Simulation summary

| formula | space group | system | functional | net magnetization [μ_B/atom] |
|---|---|---|---|---|
| orthorhombic VSbO₂Se₂ | Cmmm | - | DFT-PBEsol | 0.00 |
| cubic Fe₅Co₃ | Im3̄m | - | revTPSS | 2.33 |
| rhombohedral CdMnSe₂ | R3̄m | +2.4% (0001) biaxial strain | DFT (LDA) | 0.00 |
| cubic Fe₂IrGa | Fm3̄m | - | DFT-PBEsol | 1.28 |